Calculated properties

* added La atom in a-Nb₂O₅, net charge +3, mean of per-cell minimum-energy sites: r2SCAN meta-GGA (remark: a learned potential made the glass) Bader charge on the La atom 2.27 e, total spin magnetic moment 0.0 μB
* hexagonal La₂O₃ [P3̄m1], Si substituting for La next to Y substituting for La, charge state +1: r2SCAN meta-GGA Bader atomic charge at a single La site (distance to defect centre: 3.5 Å) 2.12 e, Bader atomic charge at a single O site (distance to defect centre: 4.0 Å) -1.45 e, Bader atomic charge at a single O site (distance to defect centre: 4.9 Å) -1.36 e, Bader atomic charge at a single La site (distance to defect centre: 5.0 Å) 2.09 e, Bader atomic charge at a single O site (distance to defect centre: 5.3 Å) -1.40 e, La Bader charge averaged over 2 atoms located 5.3 Å from the center of the defect 2.11 e
* TaB₂ [P6/mmm], La substituting for Ta: r2SCAN meta-GGA Bader charge on La 1.13 e, μ(La) 0 μB, V_rel 13.2 Å^3, minimum La-B distance 2.53 Å, minimum La-Ta distance 3.13 Å